Computed values

According to PET-MAD-S 1.6 (machine-learned potential), orthorhombic HfNbTa₂Ge₂ [Cmcm] (at 5 GPa) has a lowest optical phonon frequency at Γ (imaginary shown as negative) of -59.54 cm-1.
At the PET-MAD-S 1.6+D3(BJ) (machine-learned potential) level, 2H-chromium disulfide [P6₃/mmc] (shear strain of +5.4% between the [112̄0] and [0001] directions) shows a lowest optical phonon frequency at Γ (imaginary shown as negative) of 27.26 cm-1.
According to HSE06+D3, monoclinic perfluoroethylene [P2₁/c] (at 4 GPa) has a lowest optical phonon frequency at Γ (imaginary shown as negative) of 81.63 cm-1.
At the PBEsol level, monoclinic In₃AsS₃ [Cm] shows a lowest optical phonon frequency at Γ (imaginary shown as negative) of 26.82 cm-1.